| Formula | Space group | Case | Method | Remark | Surface formation energy [J m-2] |
|---|---|---|---|---|---|
| BaTa2O6 | P-31m | (10-12) surface | r²SCAN | - | 0.7 |
| NaLi$_4$Mg$_4$Zn$_5$BeAl$_5$Te$_{20}$ | I$\bar{4}$ | (100)-oriented surface | r²SCAN | - | 0.5 |
| Ca$_2$CdO$_3$ | Fddd | (103)-oriented surface | r²SCAN | - | 0.8 |
| ThP2O7 | P-1 | (110) surface | r²SCAN | - | 0.7 |
| CaGd$_2$Al$_4$SiO$_{12}$ | I4$_1$/acd | (100)-oriented surface | r²SCAN | may be polar | 2.2 |
| Na$_2$Ca$_4$(O$_2$)$_5$ | P2$_1$/c | (100)-oriented surface | r²SCAN | - | 0.3 |
| Ta$_5$CN$_4$ | P$\bar{6}$m2 | (20$\bar{2}$5)-oriented surface | r²SCAN | - | 3.0 |
| CaNi$_8$Zn$_4$ | I4/mmm | (310)-oriented surface, spin-paired calculation | r²SCAN | - | 1.7 |
| SnO$_2$ | Pbcn | (100)-oriented surface | r2SCAN+rVV10 | - | 1.8 |
| Ga$_2$AlN$_3$ | Cmc2$_1$ | (010)-oriented surface | r2SCAN+rVV10 | - | 2.3 |
| Ba16CuHf3O24 | P-1 | (211) surface | r²SCAN | - | 0.8 |
| SrCaO$_2$ | R$\bar{3}$m | (10$\bar{1}$4)-oriented surface | r2SCAN+rVV10 | - | 0.8 |
| SrAl$_2$ThO$_6$ | P4/mmm | (110)-oriented surface | r²SCAN | - | 1.6 |
| YNi$_4$P$_4$ | P4/mmm | (103)-oriented surface, spin-paired calculation | r²SCAN | - | 1.0 |
| La$_3$SiTe$_2$ | C2/c | (131)-oriented surface | r2SCAN+rVV10 | - | 0.7 |
| NaTaTe$_2$ | P2$_1$/m | (10$\bar{1}$)-oriented surface | r2SCAN+rVV10 | - | 0.4 |